DFT results

Ge in MFS-type silica with 3 Ge; PBE-D3; host–guest binding energy for CH₃CN: 56.5 kJ/mol; density ρ: 2.09 g/cm^3; restricting pore diameter: 4.4 Å